DFT results

* ordered LaRu₂Si₁.₅Ge₀.₅N (space group Amm2): PBEsol (remark: doubtful: the cell and its end members may not have kept one structure) alloy formation enthalpy from the I4/mmm parent compounds LaRu₂Si₂N and LaRu₂Ge₂N 1.972 meV atom⁻¹